Simulation summary

At the DFT-r2SCAN level, the (321) surface of Zr9Pt11 (I4/m) (ending in Zr2Pt2 over Zr2Pt2 and Zr and, on the other side, ending in Pt over Pt and Pt) shows a mean surface excess energy per unit area of 1.60 J/m^2 and an average of the principal surface stresses (mean of both faces, tension positive) of 1.0 N/m. According to DFT-r2SCAN, a (0001)-oriented surface of LiFe6Ge4 (R-3m, rhombohedral) (LiGe2 termination above 3 Fe and, on the other side, 3 Fe termination above Ge) has a mean surface excess energy per unit area of 1.36 J/m^2 and an average of the principal surface stresses (mean of both faces, tension positive) of 1.4 N/m.